Calculated properties

Task: estimate the r²SCAN result for B2 IrAl (Pm$\bar{3}$m, No. 221) (face: (1 0 0), rich: Al).
Answer: surface energy of the lowest termination of (100) at the Al-rich limit 2.10 J/m² and work function of the lowest termination of (100) at the Al-rich limit 4.02 eV